Simulation summary

crystal & symmetry & functional & volume [Å³/atom] \\
\hline
Mg$_{2}$Ag & Fd$\bar{3}$m & r2SCAN meta-GGA & 19.8 \\
BiAlS$_{2}$ & P3m1 & r²SCAN+rVV10 & 21.3 \\
ScPd$_{2}$Sn$_{2}$ & Pmmn & r2SCAN meta-GGA & 20.3 \\
Hf3NiPt2Zn3 & P-62m & r2SCAN meta-GGA & 16.4 \\
NaCrVSe$_{4}$ & Pm & r2SCAN meta-GGA & 23.0 \\
LaIrSn5 & P4/mmm & r2SCAN meta-GGA & 24.9 \\
Fr2SbI5 & I4mm & r²SCAN+rVV10 & 50.0 \\
Nb$_{2}$CrRu & P4/mmm & r2SCAN meta-GGA & 15.2 \\
SrAgAlF6 & P-31c & r2SCAN meta-GGA & 13.8 \\
Ce2Si2IBr & P3m1 & r²SCAN+rVV10 & 27.9 \\
YW$_{2}$Si$_{2}$ & I4/mmm & r2SCAN meta-GGA & 17.5 \\
Sr2Zn3Ga2 & C2/m & r2SCAN meta-GGA & 24.1 \\
Ag$_{3}$Bi$_{3}$ZrSe$_{8}$ & R$\bar{3}$m & r²SCAN+rVV10 & 25.5 \\
Cs$_{2}$Zn$_{3}$AcF$_{12}$ & R$\bar{3}$m & r2SCAN meta-GGA & 16.2 \\
TiTa2Nb & Fm-3m & r2SCAN meta-GGA & 17.9 \\
ScMg14In & P4/mmm & r2SCAN meta-GGA & 22.9 \\
CsPaSe$_{2}$ & P2$_{1}$/m & r²SCAN+rVV10 & 32.1 \\
Hf$_{3}$Cu & Pm$\bar{3}$n & r2SCAN meta-GGA & 19.3 \\
VNi4Ir & C2/m & r2SCAN meta-GGA & 11.4 \\
Zn$_{5}$Al & Cmmm & r2SCAN meta-GGA & 14.7 \\
Sc$_{5}$Ag$_{4}$Zn & P4/mmm & r2SCAN meta-GGA & 19.6 \\
K$_{3}$PuO$_{4}$(OH)$_{2}$·2H$_{2}$O & P2$_{1}$/c & r²SCAN+U & 12.1 \\
MgPd$_{6}$Au & P4/mmm & r2SCAN meta-GGA & 15.3 \\
CsPdTc$_{2}$O$_{8}$ & C2/m & r2SCAN meta-GGA & 18.4 \\